{"formula": "[Mg(H2PO4)(H2O)5]⁺ in aqueous solution", "case": "octahedral, singlet, ligand bound by 1 phosphoryl O, protonated at phosphoryl O ×2; ligand, in any protonation state: phosphate", "xc": "B3LYP-D4/C-PCM with 12 explicit outer waters", "mean Mg–O_phosphoryl distance [Å]": 2.072, "mean Mg–O(water) bond distance [Å]": 2.105, "number of solute–outer water hydrogen bonds with the solute as donor": 9, "total number of HBs accepted from the outer solvating waters": 5}
{"formula": "aqueous [Mg(C2H4O7P2)(H2O)4]²⁻", "case": "octahedral, singlet, ligand bound by 2 phosphoryl O, protonated at alcohol O; ligand, in any protonation state: 1-hydroxyethane-1,1-diphosphonate", "xc": "B3LYP-D4/C-PCM with 12 explicit outer waters", "mean Mg–O_phosphoryl distance [Å]": 2.062, "mean Mg–O(water) bond distance [Å]": 2.117, "number of solute–outer water hydrogen bonds with the solute as donor": 3, "total number of HBs accepted from the outer solvating waters": 9}